DFT results

Crystal	System	Functional	Remark	Energy relative to the bulk β (C2/m) phase and free H2O at 0 K [meV per cation]
unsupported (001) thin film of β-phase (C2/m) Ga2O3 with a thickness of 6 cation layers	Miller indices referred to a 12.2 × 3.0 × 5.8 Å cell, 2×1 surface cell, 4 H2O adsorbed per 37 Å² cell on each surface	one-shot HSE06 on r2SCAN+rVV10 orbitals and geometries	not checked against measurements	-134.5